First-principles data

formula & space group & system & theory & result \\
\hline
BaGe2 (barium digermanide) & I4/mmm, tetragonal & - & GGA-PBEsol & bulk modulus K 50 GPa \\
Ag2MgZn6 & C2/m, monoclinic & - & r²SCAN & mean bond length between the Ag site and its 11 nearest neighbours 2.814 Å \\
S7TeW3Zr & P3m1, trigonal & at p = 2 GPa & r2SCAN+D3(BJ) & mean atomic volume 19.0 Å³ per atom \\
Ga2GeTe & Aem2, orthorhombic & - & TASK & calculated electronic band gap 0.81 eV \\